Compound & Case & Functional & Remark & Harmonic wavenumber [1/cm] \\
\hline
H-terminated Si(111) (one H per surface Si atom) & band of the Si-H stretch of SiH bonded to three Si (one mode per cell) at the reacting site before the step Si-H* + HfCl4 → Si-HfCl3* + HCl, supercell cross-section 1.2 nm² & GGA-PBEsol & - & 2086 \\
amorphous SiO₂ with 4.1 OH/nm² & band of the Si-O stretch of OH bonded to Si (mixed with the motion of the slab's own bonds; the lower in wavenumber of 2 such; one mode per cell) at the reacting site before the step O-H* + SiPh(OMe)3 → O-SiPh(OMe)2* + MeOH, supercell cross-section 1.5 nm² & rev-vdW-DF2 & such values missed their lab check in r2SCAN+rVV10; one small patch, and a learned potential made the glass; less sure, as it couples to atoms that were held & 897 \\
(0001)-oriented β-Si₃N₄ with 6.0 NH₂ and 6.0 NH surface species per nm² & gain peak (mostly the Mo-N stretch of N bonded to Mo and Si) in the infrared difference spectrum (after less before, reacting groups only, field normal to the surface, 20 cm-1 line width) of the step N-H* + MoCl5 → N-MoCl4* + HCl, supercell cross-section 1.5 nm² & r2SCAN+rVV10 & such values missed their lab check in r2SCAN+rVV10; the product may have lower forms & 1087 \\
hydroxylated m-HfO₂(1̄11) (2.3 terminal OH and 2.3 μ-OH per nm²) & band of the skeletal bend at C bonded to Mo and O (mixed with the skeletal bend at Mo bonded to five C and O; the 2nd highest in wavenumber of 3 such; one mode per cell) at the reacting site after the step Mo(CO)6 → Mo(CO)5* + CO, supercell cross-section 1.3 nm² & GGA-PBEsol & such values missed their lab check in r2SCAN+rVV10; the product may have lower forms & 460 \\